Calculated properties

Formula  Symmetry  Case  Method  Remark  Result  lab value
half-Heusler ThPtSn  -  (100) surface  r²SCAN+rVV10  -  E_vac − E_VBM 3.78 eV  -
Cs2PdF4  I4/mmm  -  DD-r²SCANH with spin-orbit coupling  -  minimum direct energy gap less the fundamental gap with the dielectric-dependent hybrid DD-r²SCANH 0.00 eV  -
InHf3S6  P-31m  -  r²SCAN  -  volume 26.6 Å^3/atom  -
LaSi2P2N7  Pmn2_1  -  r²SCAN  -  magnetic moment 0.00 μB per atom  -
LaRhGe  P4/nmm  -  r²SCAN  -  ρ 7.90 g/cm^3; cohesive energy of the solid 5.35 eV atom⁻¹; density of states at the Fermi level 0.519 per eV per atom  -
EuIrP  P2_13  -  r²SCAN  the magnetic order is undecided  magnetic moment 2.28 μB per atom  -
double perovskite Cs2NaScBr6  -  -  r²SCAN  -  ρ 3.95 g/cm^3; energy above the convex hull of competing phases -12 meV per atom; cohesive energy of the solid 3.48 eV atom⁻¹  -
D022 NbPd3  -  -  r²SCAN  -  ρ 11.20 g/cm^3; energy above the convex hull of competing phases -41 meV per atom; cohesive energy of the solid 5.11 eV atom⁻¹; density of states at the Fermi level 0.46 per eV per atom  -
Li-doped CuScO2 (10^20.7 cm⁻³) grown at 850 °C with an anion share of 0.1 and a Cu share of 1  -  -  VASP (PBEsol)  -  acceptor energy level 0.256 eV  -
YPS4  P-1  (001) surface  r²SCAN+rVV10  -  E_vac − E_VBM 6.80 eV  -
NaLiPtSb  F-43m  (110) surface  r²SCAN+rVV10  -  γ_surf 0.57 J/m2  -
TlLaOF2  P4/nmm  -  vdW-DF-cx  -  magnetic moment 0.00 μB per atom  -
ZnTe doped to 10^17.65 cm⁻³ with phosphorus and grown at 750 °C with the anion chemical potential a fraction 0.6 of the way from the anion-poor to the anion-rich limit  -  -  HSE (33% exact exchange) defect energies in mass action  -  base-10 logarithm of the hole concentration per cm³ 17.56; dopant chemical potential relative to saturation -0.349 eV  -
PbF4  I4_1/amd  (101) surface  r²SCAN+rVV10  -  ionization potential (semilocal DFT) 10.82 eV; electron affinity E_ea calculated with a semilocal XC functional 8.79 eV  -
ScPdAu2  P4/mmm  -  PBEsol  -  E_form -0.66 eV atom⁻¹  -
CaSn(BO3)2  R-3  -  r²SCAN+U, scaled to measurement  -  r2SCAN+U-derived photon energy of Mn(II) emission 2.30 eV  -
NaF  P6_3/mmc  -  r²SCAN  -  shear modulus 33 GPa; Young's modulus of elasticity 83 GPa  NaF (Fm-3m): shear modulus 30.7 GPa; NaF (NaCl structure, Fm-3m): Young's modulus 76.99 GPa (polycrystal, 298 K, Voigt-Reuss-Hill average of single-crystal constants, from single-crystal elastic constants)
BaAu  Pm-3m  (211) surface  PBE  -  γ_surf 0.42 J/m2  -
GaIn3As2Sb2-on-InAs stack (InAs strain +0%, cation-first sequence)  -  -  VASP (PBE)  positive if it keeps its carrier in the second material  valence-band offset ΔE_v -0.343 eV; conduction band edge offset 0.142 eV  -
CdAl2PoTe3  Cm  -  r²SCAN with spin-orbit coupling  -  spin splitting at the top of the valence band with the r2SCAN meta-GGA 44 meV; r2SCAN Rashba coefficient α_R at the valence band maximum 0.78 eV Å; fraction of the valence-band-edge spin texture along a single axis (r2SCAN) 98 %; overall proportion of VBM spin polarization along one axis from r2SCAN 93 %; conduction-band-edge spin splitting calculated with r²SCAN 37 meV  -
GeNbS2  P-6m2  -  r²SCAN  -  volume 18.9 Å^3/atom  -
WS2, doped with 10^19.5 cm⁻³ As, grown at 1100 °C with anion share 0.85  -  -  Ours   (r²SCAN)  an upper limit  log10 of the compensating charge density in e/cm³ 12  -
VCoNi2  Cmcm  -  r²SCAN  -  magnetic moment 0.00 μB per atom  -
threefold vacancy beside Sr in HfO2 at Δμ(O) = −1 eV  -  -  VASP (PBEsol, Makov-Payne)  -  thermal ionisation energy of the first trapped electron 0.977 eV; first-electron relaxation energy 0.970 eV; BE 1.79 eV  -
marcasite FeS2  Pnnm  (101) surface, no spin  r²SCAN+rVV10  -  E_vac − E_VBM 4.98 eV  -
Th2SbO2  I4/mmm  (101) surface  r²SCAN  -  γ_surf 1.24 J/m2  -
MgSnI4  P3m1  -  r²SCAN+rVV10  -  volume 37.0 Å^3/atom  -
PbAl(OH)2F3  P-1  -  r²SCAN+rVV10  -  ρ 5.58 g/cm^3; energy above the convex hull of competing phases -14 meV per atom; cohesive energy of the solid 4.67 eV atom⁻¹  density 5.36 g/cm³ (artroeite, single crystal, specific gravity)
(111) facet of Pt (170 °C, 1000 Pa)  -  -  Ours   (PBE)  -  lowest exchange energy E_ex with the second layer 0.00 eV; E_a(O + H) 1.06 eV; ΔE‡(OH + H) 0.24 eV; log10 of the cleaning time in s -1.13  -
10^20.16 cm⁻³ Ga-doped germanium grown at a temperature of 400 °C  -  -  VASP (PBEsol with hybrid band edges)  -  base-10 logarithm of the hole concentration per cm³ 20.16; acceptor energy level 0.00817 eV; dopant chemical potential relative to saturation 0.0217 eV  -
PbThI6  R-3  -  r²SCAN+rVV10  -  E_form -1.11 eV atom⁻¹  -
Cu3PS4  P-43m  -  r²SCAN+rVV10  -  magnetic moment 0.00 μB per atom  -